{"formula": "bare C54 TiSi2(001) surface", "case": "reaction Hf(NMe2)4 → C8H23HfN4* + H* (by C-H scission; Hf(NMe2)4 = tetrakis(dimethylamido)hafnium) at a full inhibitor layer of 3-hexyne (bound by hexyne → C6H9* + H*; 2.6 per nm²), supercell area 1.57 nm², p_gas = 10 Pa", "xc": "transition-state theory on optB88-vdW//r2SCAN+rVV10", "remark": "not checked against measurements; a product has no bond to the surface, and might desorb; the slab has a lower form; with estimated vibrations", "log10 of the rate constant of the reverse reaction in s⁻¹ at 250 °C": 10.9}
{"formula": "clean W(110) surface", "case": "reaction Hf(NO3)4 → HfN4O12* (with its ring open) at a full inhibitor layer of aniline (bound by aniline → C6H6N* + ½ H2; 2.7 per nm²), supercell area 1.48 nm², p_gas = 10 Pa", "xc": "transition-state theory on r2SCAN+rVV10", "remark": "not checked against measurements; from a constrained structure, not a true saddle; the inhibitors move aside, over an unknown barrier; with estimated vibrations", "log10 of the rate constant of the reverse reaction in s⁻¹ at 250 °C": -9.5, "log10 of the reaction probability at 250 °C": 0.0}
{"formula": "bare TiN(100)", "case": "reaction Mo(MeCp)(CO)2(NO) → O* + C8H7MoNO2* (Mo(MeCp)(CO)2(NO) = dicarbonyl(methylcyclopentadienyl)(nitrosyl)molybdenum) at a full inhibitor layer of aniline (bound by aniline → C6H6N* + ½ H2; 4.5 per nm²), less one molecule per cell,, 1.78 nm² cell, gas at 10 Pa", "xc": "transition-state theory on rev-vdW-DF2//r2SCAN+rVV10", "remark": "not checked against measurements; from a constrained structure, not a true saddle; other bonds change too; the top may be a constrained point on the way into the layer; with estimated vibrations", "log10 of the rate constant of the reverse reaction in s⁻¹ at 250 °C": -11.9}
{"formula": "clean Cu(111) surface", "case": "reaction Hf(MeCp)2Me2 → C14H19Hf* + H* (by C-H scission; Hf(MeCp)2Me2 = dimethylbis(methylcyclopentadienyl)hafnium) at a full inhibitor layer of butanethiol (bound by BuSH → C4H9S* + ½ H2; 6.1 per nm²), less one molecule per cell,, supercell area 1.48 nm², p_gas = 10 Pa", "xc": "transition-state theory on rev-vdW-DF2//r2SCAN+rVV10", "remark": "not checked against measurements; a product has no bond to the surface, and might desorb; an unconfirmed saddle; with estimated vibrations", "log10 of the rate constant of the reverse reaction in s⁻¹ at 250 °C": -0.5}
{"formula": "chlorinated m-HfO2(-111) (2.3 terminal Cl/nm², 6.9 bridging Cl/nm²)", "case": "reaction Mo(PhEt)2 → Mo(PhEt)* + PhEt (Mo(PhEt)2 = bis(ethylbenzene)molybdenum), supercell area 1.31 nm², p_gas = 10 Pa", "xc": "transition-state theory on rev-vdW-DF2//r2SCAN+rVV10", "remark": "this method missed its lab check on sticking probabilities; a lower path may exist; a spin crossing wasn't calculated; includes the strain of a crowded layer; the saddle may be that of another motion", "log10 of the rate constant of the reverse reaction in s⁻¹ at 250 °C": 7.1, "log10 of the reaction probability at 250 °C": -14.3}
{"formula": "clean Ru(0001) surface", "case": "reaction Hf(NMe2)4 → C8H23HfN4* + H* (by C-H scission; Hf(NMe2)4 = tetrakis(dimethylamido)hafnium) at a full inhibitor layer of butyl(dimethylamino)dimethylsilane (bound by SiMe2(nBu)(NMe2) → SiC8H20N* + ½ H2; 1.9 per nm²), less one molecule per cell,, supercell area 1.57 nm², p_gas = 10 Pa", "xc": "transition-state theory on rev-vdW-DF2//r2SCAN+rVV10", "remark": "not checked against measurements; a higher saddle may lie on the way; an unconfirmed saddle; no path to this product was searched; the inhibitors move aside, over an unknown barrier; with estimated vibrations", "log10 of the rate constant of the reverse reaction in s⁻¹ at 250 °C": 6.1}
{"formula": "hydroxylated hexagonal La2O3(0001) (10.0 OH/nm²)", "case": "reaction [C6H6N]* + MoCl5 → Cl* + [C6H6N]MoCl4 at a full inhibitor layer of aniline (bound by aniline + OH* → C6H6N* + H2O; 3.3 per nm²), supercell area 1.20 nm², p_gas = 10 Pa", "xc": "transition-state theory on HSE06-D3(BJ)//r2SCAN+rVV10", "remark": "not checked against measurements; from a constrained structure, not a true saddle; its electronic state is in doubt; other bonds change too; the constraint may raise the top; the slab has a lower form; the surface has many forms, and lower ones may exist; with estimated vibrations", "log10 of the rate constant of the reverse reaction in s⁻¹ at 400 °C": -4.9}
{"formula": "(0001) face of beta-Si3N4 with a mixed termination of 6.0 Cl and 6.0 NH per square nanometre", "case": "reaction HfCl4 → HfCl4 (which only trades Cl with the surface, and is left with no bond to it), supercell area 1.50 nm², p_gas = 10 Pa", "xc": "transition-state theory on r2SCAN+rVV10", "remark": "this method missed its lab check on sticking probabilities; a product has no bond to the surface, and might desorb", "log10 of the rate constant of the reverse reaction in s⁻¹ at 250 °C": -4.0}
{"formula": "clean Mo(110) surface", "case": "reaction MoF6 → MoF4* + F* + F* at a full inhibitor layer of butanethiol (bound by BuSH → C4H9S* + ½ H2; 5.9 per nm²), supercell area 1.54 nm², p_gas = 10 Pa", "xc": "transition-state theory on optB88-vdW//r2SCAN+rVV10", "remark": "not checked against measurements; each molecule is taken to wait as the bound ion; from a constrained structure, not a true saddle; the inhibitors move aside, over an unknown barrier; the top may be a constrained point on the way into the layer; with estimated vibrations", "log10 of the rate constant of the reverse reaction in s⁻¹ at 400 °C": 1.9}